DFT results

Zr₃Ni₄Bi₂Sb₂ (I4̄2m, tetragonal), Sb-121 Mossbauer data by DFT-r2SCAN -> isomer shift against InSb (Sb) 2.09 mm/s, quadrupole coupling (Sb) -3.08 mm/s, field gradient Vzz (Sb) 7.03 ×10²¹ V/m², field gradient's asymmetry (Sb) 0.45
PdIn6Sb2 (P-62m), 121Sb Mössbauer spectrum by r2SCAN+rVV10 -> isomer shift against InSb (Sb) -1.87 mm/s, quadrupole coupling (Sb) 3.82 mm/s, field gradient Vzz (Sb) -8.72 ×10²¹ V/m², field gradient's asymmetry (Sb) 0.00
Ra₂SbI (R3̄m, rhombohedral), Sb-121 Mossbauer data by r2SCAN+rVV10 -> isomer shift against InSb (Sb) 1.13 mm/s, quadrupole coupling (Sb) -1.88 mm/s, field gradient Vzz (Sb) 4.28 ×10²¹ V/m², field gradient's asymmetry (Sb) 0.00
AuSbF₆ (P1̄, triclinic), Sb-121 Mossbauer data by DFT-r2SCAN -> isomer shift against InSb (Sb) 9.48 mm/s, quadrupole coupling (Sb) -7.06 mm/s, field gradient Vzz (Sb) 16.1 ×10²¹ V/m², field gradient's asymmetry (Sb) 0.10